| formula | symmetry | theory | electron band mass [mₑ] |
|---|---|---|---|
| Ag2SbAlSe4 | I-4 | LDA | 0.61 |